compound  symmetry  theory  formation energy from the elements [eV per atom]  expt.
Mg2BeCd3Se6  P3m1  DFT-HSE06  -0.94  -
BeSnGe₂P₄  I4̄, #82  PET-OMAD-S (machine-learned potential)  0.03  -
La₂Ag₃Au  Pmm2, #25  DFT-HSE06  -0.44  -
AlCrRh4Ga2  P4/mmm  DFT-PBEsol  -0.64  -
CaMoO₃  I4/mcm, #140  vdW-DF2  -2.73  CaMoO3 (Pnma): formation enthalpy -1238 kJ/mol, or -2.566 eV/atom
Sr₃Mg₂Bi₄  C2/m, #12  DFT-r2SCAN  -0.85  -
HfPdAu  I4mm  DFT-PBEsol  -0.80  -
FeHf2Si2  P4/mbm  DFT-PBEsol  -0.79  -